Within DFT-PBEsol, intermetallic Mg2YPd3 (space group P4/mmm, no. 123) is found to have a density of states N(E) averaged over approximately EF ± 0.2 eV of 0.469 states/eV per atom, a direction-averaged Drude plasma frequency of 5.936 eV, an ωp (basal plane) of 5.716 eV, a bare c-axis plasma frequency ωp,c of 6.352 eV, an orientationally averaged ρλ figure of merit of 10.45 10⁻¹⁶ Ω m² and a basal-plane ρλ of 11.44 10⁻¹⁶ Ω m².
intermetallic Cu2Al (space group Cmc21, no. 36) was studied in r²SCAN-L, where its density of states N(E) averaged over approximately EF ± 0.2 eV equals 0.303 states/eV per atom.
the scandium manganese gold carbide Sc2MnAuC (space group P4/mmm, no. 123) was studied in DFT-r2SCAN (remark: not the ground state), where its density of states N(E) averaged over approximately EF ± 0.2 eV equals 0.400 states/eV per atom, its near-EF spin polarization equals 21.68 % and its largest single-site spin moment (m_max) equals 3.262 μB.
Within r²SCAN+SOC, intermetallic BaAu2Cu3 (space group P6/mmm, no. 191) is found to have a density of states N(E) averaged over approximately EF ± 0.2 eV of 0.368 states/eV per atom.
Within optB88-vdW, Sr4TeSI2 (space group P2/m, no. 10) is found to have a density of states N(E) averaged over approximately EF ± 0.2 eV of 0.599 states/eV per atom.
Within AM05, intermetallic BaPdInSn (space group R3m, no. 160) is found to have a density of states N(E) averaged over approximately EF ± 0.2 eV of 0.511 states/eV per atom and an average Fermi velocity of 5.313 10⁵ m/s.
Within DFT (LDA), the silver lanthanum silicide Ag2LaSi2 (space group P4/mmm, no. 123) is found to have a density of states N(E) averaged over approximately EF ± 0.2 eV of 0.401 states/eV per atom.
Ta3TiRh4 (space group I4/mmm) was studied in HSE12s, where its density of states N(E) averaged over approximately EF ± 0.2 eV equals 0.709 states/eV per atom.
Within DFT-r2SCAN, Ge5Sn3 (space group P-4m2, no. 115) is found to have a density of states N(E) averaged over approximately EF ± 0.2 eV of 0.053 states/eV per atom.
the strontium aluminum silicide SrAlSi (space group P4/nmm, no. 129) (fixed CaAlSi cell) was studied in DFT (LDA), where its density of states N(E) averaged over approximately EF ± 0.2 eV equals 0.700 states/eV per atom.
intermetallic Ta3Nb4 (space group I4/mmm, no. 139) was studied in r²SCAN+SOC, where its density of states N(E) averaged over approximately EF ± 0.2 eV equals 1.424 states/eV per atom.
V4C2PS (space group P-6m2, no. 187) was studied in optB88-vdW, where its density of states N(E) averaged over approximately EF ± 0.2 eV equals 0.589 states/eV per atom.
intermetallic Sc3NiZn2 (space group P4/mmm, no. 123) was studied in DFT-r2SCAN, where its density of states N(E) averaged over approximately EF ± 0.2 eV equals 0.684 states/eV per atom, its direction-averaged Drude plasma frequency equals 4.816 eV, its ωp (basal plane) equals 4.968 eV, its bare c-axis plasma frequency ωp,c equals 4.498 eV, its orientationally averaged ρλ figure of merit equals 10.33 10⁻¹⁶ Ω m² and its basal-plane ρλ equals 9.950 10⁻¹⁶ Ω m².
intermetallic Ni3Ga (space group I4/mmm, no. 139) was studied in BLYP, where its density of states N(E) averaged over approximately EF ± 0.2 eV equals 1.228 states/eV per atom and its average Fermi velocity equals 1.947 10⁵ m/s.
Within DFT-HSE06, the cesium sodium mercury fluoride CsNaHgF6 (space group P312, no. 149) is found to have a density of states N(E) averaged over approximately EF ± 0.2 eV of 1.177 states/eV per atom.
Within HISS, intermetallic WAl (space group Pmma, no. 51) (fixed WIr cell) is found to have a density of states N(E) averaged over approximately EF ± 0.2 eV of 0.426 states/eV per atom and an average Fermi velocity of 6.085 10⁵ m/s.